Computed values

crystal & symmetry & theory & remark & result \\
\hline
monoclinic WNbAs2P2 & Cm & r2SCAN & - & avg. NN distance at the W site (11 neighbors) 2.772 Å \\
Ca4I5Cl3 & Cm & r2SCAN+D3(BJ) & - & volume 36.3 Å³ per atom \\
Ag2ZnGeSe4 & I-42m & PBEsol & without LO-TO splitting & highest phonon wavenumber at q = 0 (without LO–TO splitting) 264 1/cm \\
orthorhombic Mg4La2ZnHg3 & Amm2 & PBEsol & - & N(E) within ~0.4 eV of E_F 0.729 states/eV per atom; maximum zone-centre vibrational frequency of the computational cell 267.8 1/cm \\